Formula; Case; Functional; Remark; Result
organosilicate glass (SiCOH) in porous form (methyl:Si = 2:3, cell formula Si₂₇C₁₈O₄₅H₅₄); reaction Si-CH3 + H2 → Si-H + CH4 of one molecule with one Si-CH3 bond, final state of the reaction at one representative bond, initial d(Si–C) = 1.84 Å, attacked Si bound to 3 O + 1 C, leaving C to 3 H + 1 Si, initial angles to the bond at C = 111°, 111°, 111°; r2SCAN+rVV10; the glass is a bond-switching model; "Bader atomic charge Q of the attacked silicon centre 3.12 e; partial charge (Bader) on the attacking H of the molecule -0.66 e"
hydrogenated amorphous silicon carbon nitride (SiCN:H) with 39 at.% H (model composition Si₃₆N₂₂C₂₈H₅₄); reaction Si-C + HF → Si-F + H-C of one molecule with one Si-C bond, at one 1.85 Å bond picked as typical, with the attacked Si bonded to 1 H, 1 N and 2 C, and the leaving C to 1 H and 3 Si at angles of 106°, 110° and 116° to the bond, with the molecule beside it, before it reacts; r2SCAN+rVV10; the glass is a bond-switching model; "Bader atomic charge Q of the attacked silicon centre 2.83 e; partial charge (Bader) on the leaving C -2.10 e; q_Bader(F of the molecule) -0.80 e; transferred-H Bader charge 0.70 e"